Computed values

crystal & space group & case & theory & remark & result & experimental value \\
\hline
CdHgS$_2$ & I-42d & - & HSE06 & - & computed VBM–CBM gap 1.24 eV & - \\
B$_3$CNb$_3$Ta & Cm & - & WC & doubtful: it includes the strain energy of another functional's geometry & E$_{form}$ -0.63 eV per atom & - \\
BaNa$_2$Se$_4$Si & I-42m & - & vdW-DF-C09 & doubtful & m$_e$* 0.43 m_e & - \\
YGaAl2 & P4/mmm & - & PBEsol & - & bulk elastic modulus 78 GPa & - \\
Ca$_2$MgO$_3$ & Immm & at a pressure of 3 GPa & r²SCAN+D4 & - & volume per atom 12.0 Å³/atom & - \\
Nb$_5$Ni & P4/mmm & - & PET-OMat-S (machine-learned potential) & - & lowest zone-center optical phonon frequency (negative if imaginary) 58.63 cm-1 & - \\
CsCl-type FeV & - & - & PBEsol & - & magnetic moment 0.39 μB/atom & saturation moment per atom 0.49 μB (CuZn type, 0 K, ordered state) \\
ZnIn4P4S & R3m & - & PBEsol & - & bulk elastic modulus 67 GPa & - \\